DFT results

Al2CuNi3 [P4/mmm, no. 123] / MS-B86bl (remark: doubtful: it includes the strain energy of another functional's geometry) / E_form: -0.5 eV/atom
Rh2YZn2 [P4/mbm, no. 127] / r²SCAN / E_form: -0.6 eV/atom
VRuIrGa [F-43m] / vdW-DF-cx (remark: doubtful: it includes the strain energy of another functional's geometry) / E_form: -0.4 eV/atom
AlMoV2 [P42/mmc, no. 131] / r2SCAN+SOC / E_form: -0.2 eV/atom
Cl4CsH2Rb [I422, no. 97] / vdW-DF-cx / E_form: -1.6 eV/atom
Au3Cu [R-3m, no. 166] / r2SCAN+SOC (remark: doubtful: it includes the strain energy of another functional's geometry) / E_form: 0.0 eV/atom; vs measured: Au3Cu (phase not stated): formation enthalpy -16.1 kJ/mol (298 K)
Co2Fe3Ni [P3m1, no. 156] / PET-OMat-S (machine-learned potential) (remark: not the ground state) / E_form: 0.1 eV/atom
Ni8Sb [I4/mmm] / HSE06 (remark: doubtful: it includes the strain energy of another functional's geometry) / E_form: -0.1 eV/atom
RaCa2Sb2 [P-3m1] / PET-MAD-S 1.6 (machine-learned potential) / E_form: -1.2 eV/atom
Cr12FeRu2 [I4/m, no. 87] / PBEsol / E_form: 0.1 eV/atom
Co2MnNiPt4 [Fmm2, no. 42] / MACE-MPA-0 (machine-learned potential) / E_form: -0.2 eV/atom
Se6Sn2Ta [R-3, no. 148] / rev-vdW-DF2 / E_form: -0.5 eV/atom
AsAuCa [P-6m2, no. 187] / HSE06 (remark: doubtful: it includes the strain energy of another functional's geometry) / E_form: -0.9 eV/atom
MoSe8W2Zr [Pmm2, no. 25] / GAM (remark: doubtful: it includes the strain energy of another functional's geometry) / E_form: -0.2 eV/atom
CaGeO3 [C2/c, no. 15] / revTPSS (remark: doubtful: it includes the strain energy of another functional's geometry) / E_form: -2.3 eV/atom; vs measured: CaGeO3 (triclinic, P-1): formation enthalpy -1285.3 kJ/mol (298 K)
Co3FeNi2 [C2/m, no. 12] / PBEsol / E_form: 0.0 eV/atom
Mn2CoO6 [C2/m] / r2SCAN+rVV10 (remark: not the ground state) / E_form: -1.7 eV/atom
C3Nb2Ti [C2/m, no. 12] / SCAN+rVV10 (remark: doubtful: it includes the strain energy of another functional's geometry) / E_form: -0.8 eV/atom
OsGe [P213] / WC (remark: doubtful: it includes the strain energy of another functional's geometry) / E_form: 0.1 eV/atom
Ba4BrH4I3Se4 [Cm, no. 8] / r2SCAN+D3(BJ) (remark: doubtful: it includes the strain energy of another functional's geometry) / E_form: -1.5 eV/atom
BaSr2V2O8 [R3m] / PBEsol / E_form: -2.9 eV/atom
TaTiW2 [F-43m, no. 216] / r2SCAN+SOC / E_form: 0.0 eV/atom
SnGeSe4 [C2/c] / MACE-MPA-0+D3(BJ) (machine-learned potential) / E_form: -0.3 eV/atom
GeSn [P63mc, no. 186] / r²SCAN / E_form: 0.0 eV/atom
Sr2UCuAgS5 [Cm] / r²SCAN (remark: doubtful: it includes the strain energy of another functional's geometry) / E_form: -1.6 eV/atom
Cr3C2 [Cmcm] / r²SCAN / E_form: 0.1 eV/atom; vs measured: Cr3C2 (orthorhombic, Pnma): formation enthalpy -88.8 kJ/mol, or -0.184 eV/atom (298 K)
Br2I2LiMnNa [C2, no. 5] / r2SCAN+rVV10 / E_form: -1.5 eV/atom
PRhTa [Pnma, no. 62] / r²SCAN / E_form: -0.9 eV/atom
Co4MoNbTi6 [I4/mmm, no. 139] / PBEsol / E_form: -0.3 eV/atom
GeHfO8SiSn [Imm2, no. 44] / LAK / E_form: -2.6 eV/atom
Bi2O8SiSr [P-3, no. 147] / PBEsol / E_form: -1.5 eV/atom
AuBi2Pd3Sb6 [R-3, no. 148] / LDA (remark: doubtful: it includes the strain energy of another functional's geometry) / E_form: -0.3 eV/atom